amorphous InGaZnO4 of low density (4.75 g/cm³), Ga atom (bonded to 4 O; 3.82 Å from the defect) at interstitial H (charge -1; as H on metal; nearest metals In at 1.7 Å, In at 3.0 Å, Ga at 3.2 Å, In at 3.3 Å and Zn at 3.6 Å) / LAK on r2SCAN geometries (remark: such values missed their lab check; a learned potential made the glass; usually not the lowest form at this charge) / ⁷¹Ga quadrupole coupling C_Q (eQV_zz/h): 14.6 MHz